Computed values

[ωB97X-D3(BJ)] gas-phase ligand exchange between Hf(N(CH3)2)4 and SiH4 yielding Hf(N(CH3)2)3(SiH3) and HN(CH3)2: d(Hf-N) for the reacting bond of reactant 1 = 2.05 Å, Mayer bond order of the first reactant's reacting hafnium–nitrogen bond = 1.04, atomic charge of Hf in the first reactant from Hirshfeld population analysis = 0.70 e, separation between the H and Si atoms of the second reactant's reacting bond = 1.48 Å, MBO(H–Si) for the reacting bond in the second reactant = 0.96
[B3LYP-D4/C-PCM] second transition state in the aqueous cleavage of the Hf-N bond of Hf(NH2)3-NHHf(NH2)3 (a cluster model of a nitrogen-rich nitride of Hf) by H2O2 (keeping its O-O bond), 3 further explicit waters, etchant at 1 mol/L, a path on which the metal first binds the new group; at this point: Hf-O forms: length of the Hf–N bond to the leaving group = 2.311 Å, imaginary frequency magnitude = 63 cm^-1, interatomic distance r(Hf-O) for the developing bond = 2.913 Å, angle between the forming bond and the leaving-group bond = 122 deg
[ωB97X-D3(BJ)] gas-phase reaction Hf(CH3)2Cp2 + Si(NH2)4 → Hf(NHSi(NH2)3)(CH3)2Cp + CpH, second reactant: a molecular model of an amino group; surface modeled: silicon nitride (remark: the new group bends back onto the metal, which a surface may not allow): length of the newly formed Hf–N bond in the first product = 2.10 Å, Mayer bond order of the new Hf-N bond in the first product = 0.91, Hirshfeld charge of Hf in the first product = 0.59 e
[ωB97X-D3(BJ)] gas-phase reaction Hf(N(CH3)2)3Cp + SiH(NH2)3 → HfH(N(CH3)2)2Cp + Si(NH2)3(N(CH3)2), second reactant: a molecular model of a hydride on nitride; surface modeled: silicon nitride: d(Hf-N) for the reacting bond of reactant 1 = 2.05 Å, Mayer bond order of the first reactant's reacting hafnium–nitrogen bond = 1.04, atomic charge of Hf in the first reactant from Hirshfeld population analysis = 0.63 e, separation between the Si and H atoms of the second reactant's reacting bond = 1.49 Å, MBO(Si–H) for the reacting bond in the second reactant = 0.95, silicon partial charge in reactant 2 (Hirshfeld scheme) = 0.42 e
[ωB97X-D3(BJ)] gaseous Hf(NMe2)3, name: tris(dimethylamido)hafnium: central atom–ligand distance d(Hf–N) = 2.035 Å, angle N-Hf-N = 117 deg
[ωB97X-D3(BJ)] gaseous Hf(NEt2)3⁻, singlet, anion of: tris(diethylamido)hafnium (remark: more diffuse functions might bind the anion more): central atom–ligand distance d(Hf–N) = 2.069 Å, θ_min(N–Hf–N) = 106 deg, largest ∠N–Hf–N = 115 deg
[ωB97X-D3(BJ)] gas-phase reaction Hf(CH3O)(MeCp)2(CH3) + Si(NH2)4 → Hf(MeCp)2(CH3)(NH2) + Si(NH2)3(OCH3), second reactant: a molecular model of an amino group; surface modeled: silicon nitride: length of the newly formed Hf–N bond in the first product = 2.06 Å, Mayer bond order of the new Hf-N bond in the first product = 1.17, Hirshfeld charge of Hf in the first product = 0.53 e, distance between the newly bonded Si and O atoms in the second product = 1.65 Å, Si–O Mayer bond order in the second product (new bond) = 1.14, Hirshfeld charge at the Si center of the second product = 0.49 e